electron-induced dipolar dissociation of gaseous BF2(NH2) into F⁻ and BF(NH2)⁺
functional: PBE0-D3(BJ)//ωB97X-D3(BJ)
remark: not checked against measurements
thermochemical threshold energy at 0 K: 11.17 eV

a free-standing (0001) film of 4 cation layers cut from wurtzite (P63mc) AlN, 2×2 cell, with 3 × (OH⁻ added on the positive face and H⁺ added on the negative face) per 33 Å² cell
functional: r²SCAN+rVV10
remark: not checked against measurements
surface energy (mean of both faces, relative to the crystal and free H2O at 0 K): -0.07 J/m²
energy relative to the bulk wurtzite (P63mc) phase and free H2O at 0 K: -19.0 meV per cation

amorphous phase of In-Ga-Zn-O with 1:1:2 cation stoichiometry, In atom (bonded to 5 O; 2.49 Å from the defect) at interstitial H (charge +1; as a hydroxyl; nearest metals In at 2.5 Å, Zn at 2.5 Å, In at 2.7 Å, In at 2.7 Å and Zn at 2.7 Å)
functional: r2SCAN
remark: such values missed their lab check, which had only other elements; a learned potential made the glass
quadrupole coupling C_Q of ¹¹⁵In: 206 MHz
field-gradient asymmetry η: 0.69

reaction Ti(NH2)CpCl* → Ti(NH2)(Cp)* + Cl* on N/Ti-terminated TiN(100)
functional: rev-vdW-DF2
remark: this method missed its lab check
activation barrier from the adsorbed reactant: 0.84 eV

α-cristobalite SiO2(101) surface with 4.9 single silanol groups per nm², C atom (in C6H17N2OZr; bonded to 3 H and N; C-N 1.44 Å) of the adsorbed product of the step O-Zr(NEtMe)3* + H2O → O-Zr(NEtMe)2(OH)* + HNEtMe (earlier: Zr(NEtMe)4 binds at O-H and loses NEtMe as HNEtMe), areal coverage of 0.61 per square nanometer
functional: r²SCAN ΔSCF on r²SCAN+rVV10 geometries
remark: its lab check passed, but had no case like this; the product may have lower forms
core-level C 1s binding energy (from the vacuum level of the adsorbate-free surface, calibrated to one measured line): 290.69 eV

cubic Si in #227, 1/2[110](001) slip, glide plane in the 1.36 Å interlayer gap
functional: r2SCAN
slip vector length: 3.850 Å

GaP in F-43m, antiphase boundary on (110), after sliding sideways from the ideal structure
functional: LDA on r²SCAN geometries
remark: not checked against measurements
fault energy: 500 mJ/m²

one Re atom on unsupported monolayer 1H-MoS2 with a 21.8° tilt boundary of pentagon-heptagon pairs, S-S bonded, adatom at its adsorption site, supercell with 120 sheet atoms
functional: r²SCAN+rVV10
remark: the cell has a second, opposite boundary
highest filled level relative to the vacuum (on the atom's side): -5.40 eV
lowest empty level relative to the vacuum (on the atom's side): -5.17 eV

polar Pca2₁ phase of HfO2 with 12.5 cat.% V and N on 6.25% of anion sites, 0 GPa, one Hf28V4O60N4 quasirandom supercell, lowest of the unconstrained ferroelectric switching paths found, 32 formula units
functional: LDA
remark: not checked against measurements
switching barrier: 57.8 meV per formula unit

tetragonal PbTiO3, point defect W(Ti)
functional: HSE06
remark: a less sure level
emission width at 300 K (hole capture at charge +1): 0.66 eV

Rh in Fm-3m, cleavage on the (110) plane, cut between atomic planes 1.34 Å apart
functional: r2SCAN
remark: not checked against measurements; r2SCAN probably overstates the clean faces' magnetism
relaxed work of separation (both faces together, in the 1×1 cell): 5.25 J/m²
rigid work of separation (both faces together, unrelaxed): 5.46 J/m²
peak traction (in rigid separation): 33.7 GPa
opening at the peak traction: 0.55 Å
rigid work of separation per broken bond: 0.58 eV

clean Mo(110) surface, reaction Mo(NtBu)2(NMe2)2 → Mo(NtBu)(NMe2)2* + NtBu* (Mo(NtBu)2(NMe2)2 = bis(tert-butylimido)bis(dimethylamido)molybdenum) at a full inhibitor layer of pyridine (bound by pyridine → C5H4N* + ½ H2; 4.6 per nm²), at a gas pressure of 10 Pa, in a 1.54 nm² simulation cell
functional: transition-state theory on rev-vdW-DF2//r²SCAN+rVV10
remark: not checked against measurements; from a constrained structure, not a true saddle; the final products' energy is unknown; the inhibitors move aside, over an unknown barrier; with estimated vibrations
log10 of the net rate per site in s⁻¹, ignoring competing reactions (150 °C): -106.3
log10 of the net rate per site in s⁻¹, ignoring competing reactions (250 °C): -87.2
log10 of the net rate per site in s⁻¹, ignoring competing reactions (350 °C): -74.2

CH3OH* → CH2OH* + H* on the N-terminated ε-TaN(10-11) surface
functional: optB88-vdW//rev-vdW-DF2
remark: not checked against measurements
reaction energy (each species adsorbed separately): -0.61 eV

Zn/Ti co-substituted wurtzite GaN with cation-site fractions of 8.33% Zn and 8.33% Ti, (0001) layer biaxially strained by 0%, one Ga40Zn4Ti4N48 quasirandom cell, no configurational averaging
functional: LDA
remark: not checked against measurements
lattice constant a: 3.169 Å
lattice constant c: 5.137 Å

gas-phase dissociative electron attachment e⁻ + In(NMe2) → In⁻ + NMe2
functional: PBE0-D3(BJ)//ωB97X-D3(BJ)
remark: not checked against measurements; an atom's spin-orbit lowering may be too small
thermochemical threshold energy at 0 K: 1.98 eV

gaseous TeMe(SH), name: methyl(sulfanyl)tellurium
functional: B2GP-PLYP-D3(BJ)//ωB97X-D3(BJ)
remark: not checked against measurements
vertical ionization energy: 8.29 eV
adiabatic ionization energy: 7.89 eV
adiabatic electron affinity: 0.81 eV
anion vertical detachment energy: 1.67 eV